{"formula": "In-Ga-Zn oxide (amorphous, 1:2:1 metal atomic ratio)", "case": "Ga atom (bonded to 4 O; 3.21 Å from the defect) at interstitial H (charge -1; as H on metal; nearest metals Zn at 1.6 Å, Ga at 1.9 Å, Ga at 3.0 Å, Ga at 3.1 Å and Ga at 3.2 Å)", "xc": "r²SCAN", "remark": "not checked against measurements; a learned potential made the glass; usually not the lowest form at this charge; without the cell's charged background, about 0.2 eV higher per unit of positive charge; with the core hole its sign may differ", "initial-state Ga 1s binding-energy shift (relative to its element's mean in the defect-free film) [eV]": 0.40, "initial-state Ga 1s binding-energy shift (relative to the same atom without the defect) [eV]": -0.01}
{"formula": "Mn replacing Sc at the coincidence interface between Al3Sc(111) and Ru(0001)", "case": "lowest-energy site, 1 solute per 0.87 nm², 3:13 coincidence of surface cells, 16.1° rotation, Ru strained 2.7% and 2.7%", "xc": "r²SCAN", "remark": "an idealized interface, with no sites tried inside the Ru", "shortest Mn-Al distance from the solute [Å]": 2.72, "shortest Mn-Ru distance from the solute [Å]": 2.78, "Bader charge of the Mn solute [e]": 0.06, "Hirshfeld magnetic moment of the Mn solute [μB]": 3.43, "Voronoi volume of the Mn solute [Å³]": 15.2}